crystal; case; functional; remark; C_Q(¹⁷O) [MHz]
low-density amorphous InGaZnO₄ (5.53 g/cm³); O atom (bonded to 2 Ga and 1 Zn at 1.86 to 1.96 Å), defect-free, quenched sample 4; LAK on r²SCAN geometries; "such values missed their lab check; a learned potential made the glass"; 5.35